Simulation summary

compound & symmetry & theory & colour CIELAB (L*) & colour CIELAB (a*) & colour CIELAB (b*) & colour CIELAB (C*) \\
\hline
hexagonal SiSn3Ti5 & P6_3/mcm, no. 193 & r²SCAN & 74 & 4 & 3 & 5 \\
orthorhombic B4CoHf & Pbam, no. 55 & r²SCAN & 72 & 2 & 6 & 6 \\
tetragonal Ga4IrRh & I4_1/amd, no. 141 & r²SCAN & 80 & 3 & 8 & 9 \\
orthorhombic CuNiY & Pmma, no. 51 & r²SCAN & 81 & 0.00 & 3 & 3 \\
Ba2Sc2Sb2S & I4/mmm & r²SCAN+rVV10 & 64 & 3 & -2 & 3 \\
orthorhombic tricopper silicide & Pmmn, no. 59 & r²SCAN & 70 & 1 & -12 & 12 \\
orthorhombic Cu2Sc2Sn & Cmmm, no. 65 & r²SCAN & 76 & 0.00 & 5 & 5 \\
HfZr3Rh4 & P4/mmm & r²SCAN & 69 & 9 & 8 & 12 \\
orthorhombic NiYZn & Pmma, no. 51 & r²SCAN & 80 & 2 & 2 & 2 \\
KInGe & P4/nmm & r²SCAN & 76 & -1 & 8 & 8 \\
Sc4PdGaAl2 & R-3m & r²SCAN & 76 & 0.00 & 4 & 4 \\
orthorhombic AlC3Y3 & Pmma, no. 51 & r²SCAN+rVV10 & 70 & 1 & 1 & 1 \\